r2SCAN molecular dynamics gives one impact of a neutral 25 eV He atom on initially adsorbate-free p(2×2) asymmetric-dimer Si(100) slab with F added at an areal density of 13.5 nm⁻² (θ = 0° from the surface normal, impact parameter b = 0.72 Å (F, height 1.0 Å) and 1.81 Å (Si, depth 0.2 Å), T_slab = 0 K, depth = 0 at the topmost host atom, negative above) (remark: one trajectory, not a mean) a projectile kinetic energy Ek at time 12.9 fs of 17.92 eV, a projectile kinetic energy Ek at time 15.1 fs of 16.06 eV, a projectile kinetic energy Ek at time 24 fs of 4.82 eV, a projectile kinetic energy Ek at time 25.1 fs of 4.13 eV, a projectile kinetic energy Ek at time 43.9 fs of 5.92 eV and a projectile kinetic energy Ek at time 58.9 fs of 5.83 eV.
r2SCAN molecular dynamics gives one impact of a neutral 15 eV Ar atom on reconstructed F-terminated amorphous Al2O3 (incident along the surface normal, aim point 0.1 Å from the topmost Al, trajectory 0.84 Å from F (1.3 Å above the top) and 0.10 Å from a top Al, T = 0 K, depth measured down from the topmost host atom (negative above)) (remark: one trajectory, not a mean; a learned potential made the glass) a projectile kinetic energy Ek at time 53.5 fs of 1.50 eV, a projectile kinetic energy Ek at time 85.4 fs of 0.66 eV, a projectile kinetic energy Ek at time 121.3 fs of 0.78 eV, a projectile kinetic energy Ek at time 151.6 fs of 0.89 eV and a projectile kinetic energy Ek at time 183.2 fs of 0.88 eV.